We ran HSE06 ΔSCF on r2SCAN geometries on the nearest metal to an H on metal at an O vacancy holding one H (charge +1) in amorphous In-Ga-Zn oxide (In:Ga:Zn = 2:1:1) (remark: not checked against measurements; a learned potential made the glass) and found that its 1σ of the Ga 2p CLS (N = 8 sites with Ga as that atom) is 0.24 eV.

We ran DFT (r2SCAN) on an excess K atom in non-crystalline Ti38B25N37 (largest-void insertion with ionic relaxation, mean of the per-site values) (remark: a learned potential made the glass) and found that its K Bader charge in the transition state for the lowest-barrier migration hop is 0.68 e, its Bader volume of K at the saddle point of the lowest-barrier hop is 14.7 Å^3, its m_K at the transition state (TS) of the lowest-barrier hop is 0 μ_B and its nearest-neighbor distance of K at the saddle point of the lowest-barrier hop is 2.37 Å.

We ran PBEsol ΔSCF on HSE06 geometries on an O atom (bonded to 1 N at 1.47 Å, 1 Ga at 1.93 Å and 1 In at 2.25 Å; bonded to the added N; 1.6 Å into the amorphous InGaZnO4 from the interface) at an O vacancy with added N (charge +1; 0.3 Å into the amorphous InGaZnO4 from the interface) in a stack of amorphous InGaZnO4 capped with amorphous SiO2 (remark: atoms' shifts narrowly missed their lab check; one small model of the interface; includes a wider rearrangement of the stack) and found that its ΔBE(O 1s) vs. the interior mean of defect-free amorphous InGaZnO4 is 1.48 eV, its initial-state component of the O 1s binding-energy shift, referenced to the average peak position inside the pristine a-InGaZnO4 is 1.09 eV and its ΔBE(O 1s), final-state component, w.r.t. avg. BE inside defect-free a-InGaZnO4 is 0.39 eV.

We ran LAK with a full core hole on r2SCAN geometries on an O atom (neighbours Ga at 1.94 Å (which has 4 O), Zn at 2.07 Å (4 O), In at 2.08 Å (4 O), Zn at 2.18 Å (4 O)) in low-density a-InGaZnO4 (ρ = 4.75 g/cm³) (quenched structure 8, no defects, broadening of 1 eV, energy axis shifted so the ZnO peak matches experiment) (remark: such values missed their lab check; a learned potential made the glass) and found that its O K-edge absorption onset at a cross section of 0.25 Mb is 531.19 eV, its absorption-weighted mean photon energy ⟨E⟩ at the O K edge from 528 to 548 eV is 538.35 eV, its position of the 1st of 3 absorption peaks at the O K edge is 534.5 eV, its photon energy of O K-edge absorption peak 2 of 3 is 538.6 eV and its O K-edge XANES peak position (peak 3 of 3) is 541.9 eV.